With DFT-PBEsol, we obtain for Co4Fe3MnP4 [Pm] an average bond length from Mn to its 13 closest atoms of 2.581 Å and an average bond length from Fe to its 13 closest atoms of 2.572 Å. With DFT-PBEsol, we obtain for the (001) surface of CoAl4 [I4/m] (5.7 Å film) a computed bandgap energy of 0.00 eV. Calculations on TiHf2Ba3O9 [P-3m1] with BLYP yield a computed width of the largest electronic gap close to E_F of 2.679 eV and a computed gap between the highest occupied and lowest unoccupied levels of 2.679 eV. With PBE+U, we obtain for HgNiRb3KO4 [Amm2] a maximum atom-resolved spin moment of 1.544 Bohr magnetons.